Computed values

With r²SCAN on HSE06 geometries, we obtain for Fe_Ti in rutile titania (charge +2, spin 2, about Cs symmetry, nucleus: O with 3 Ti at 1.91 to 2.01 Å, 4.09 Å from the atom with the most spin, mean of 2 alike) (remark: in a test radical the isotropic part was over 25% off the all-electron value) an isotropic ¹⁷O hyperfine constant A_iso of -1.27 MHz and a ¹⁷O anisotropic HFCC A_aniso (A∥ = A_iso + 2A_aniso) of -1.22 MHz.